At the r2SCAN+rVV10 level, the (310) face of Mg3Sb4S9 (space group C2/m) shows a γ_surf of 0.49 J m-2.
According to r²SCAN, the (211) surface of MnCoRhSb (space group F-43m) has a γ_surf of 1.54 J m-2.
According to r²SCAN, the (11-1) face of VO (space group R-3m) has a γ_surf of 1.63 J m-2.
According to r2SCAN+rVV10, the (102) face of BeHg3Se4 (space group I-42m) has a γ_surf of 0.37 J m-2.
At the PBEsol level, the (001) face of CoAc2N2 (space group I4/mmm) shows a γ_surf of 1.22 J m-2.
At the r2SCAN+rVV10 level, the (0001) surface of TlInO4H2 (space group R-3m) (remark: may be polar) shows a γ_surf of 1.54 J m-2.
According to r²SCAN, the (001) face of LiB3O5 (space group P2_1) has a γ_surf of 0.59 J m-2.
At the r²SCAN level, the (110) face of Al2MgSiN4 (space group Pc) (remark: may be polar) shows a γ_surf of 2.24 J m-2.
At the r²SCAN level, the (210) face of InBiBa2O6 (space group Fm-3m) shows a γ_surf of 1.19 J m-2.
According to r2SCAN+rVV10, the (0001) surface of Cs3BaSrAu4Bi (space group R3m) has a γ_surf of 0.36 J m-2.
According to r²SCAN, the (0001) face of WV6O12 (space group R-3) has a γ_surf of 0.79 J m-2.
According to r2SCAN+rVV10, the (105) face of Mn2Cr2Mo (space group I4/mmm) has a γ_surf of 2.49 J m-2.
At the r²SCAN level, the (012) surface of Be3Zn3P4 (space group Pm) shows a γ_surf of 0.45 J m-2.
According to r²SCAN, the (100) face of Ti3AlTbCa3O12 (space group Ia-3) (remark: may be polar) has a γ_surf of 1.26 J m-2.
According to r²SCAN, the (120) face of BiMoNb5Sb (space group Pmm2) has a γ_surf of 2.03 J m-2.
According to r2SCAN+U, the (121) face of Cr4La4O11 (space group Pm) has a γ_surf of 1.38 J m-2.
At the r²SCAN level, the (210) face of LiCsGe2 (space group Fd-3m) (remark: perhaps lowered by a distortion) shows a γ_surf of 0.35 J m-2.
According to r2SCAN+U, the (103) surface of Ni2CrO5 (space group I41/amd) has a γ_surf of 0.83 J m-2.
At the r²SCAN level, the (0001) face of Ru3Fe (space group P6_3/mmc) shows a γ_surf of 2.48 J m-2.
According to r²SCAN, the (113) face of Ga2PtPd3Sc2 (space group Pmc2_1) has a γ_surf of 1.42 J m-2.
According to r2SCAN+rVV10, the (112) face of Au3CuTe4 (space group C2/m) (remark: perhaps lowered by a distortion) has a γ_surf of 0.27 J m-2.
At the r2SCAN+rVV10 level, the (211) face of Pb4OSe3 (space group Pm-3m) (remark: perhaps lowered by a distortion) shows a γ_surf of 0.25 J m-2.
At the r2SCAN+rVV10 level, the (110) face of hauerite (MnS2) (space group Pa-3) (remark: may be polar) shows a γ_surf of 0.79 J m-2.
According to PBEsol, the (111) face of antiperovskite Co3MgC (space group Pm-3m) has a γ_surf of 2.55 J m-2.
At the PBEsol level, the (01-14) face of Al6CuPd3Fe2 (space group P-3m1) shows a γ_surf of 1.69 J m-2.
At the PBEsol level, the (110) surface of Ti4MnAl3 (space group P4/mmm) shows a γ_surf of 1.96 J m-2.
At the r2SCAN+rVV10 level, the (110) face of Tc2SBr2Cl4 (space group C2/m) (remark: perhaps lowered by a distortion) shows a γ_surf of 0.37 J m-2.
According to r²SCAN, the (110) face of InBiO3 (space group Pbam) has a γ_surf of 0.86 J m-2.
According to r²SCAN, the (30-1) face of GeO2 (space group P2_1/c) has a γ_surf of 1.46 J m-2.
According to r²SCAN, the (100) face of PtZnS2 (space group P4_2/mmc) has a γ_surf of 0.84 J m-2.
According to r²SCAN, the (012) face of Na2TeO3 (space group P2_1/c) has a γ_surf of 0.30 J m-2.
At the r²SCAN level, the (112) face of MnNb2B4 (space group Immm) shows a γ_surf of 2.53 J m-2.